Simulation summary

Σ17 (223) twin boundary in B20 CoSi; LDA + Landauer transport (remark: the same calculation in r2SCAN missed its lab check on pure metals' clean boundaries; a lower structure may exist; sensitive to the cell, as the crystal has few channels; its magnetic state is unsure); specific resistance 17.5 fΩ m²; average electron reflection coefficient 58.3 %; Landauer conductance per unit area 0.03330 ×10¹⁵ S/m²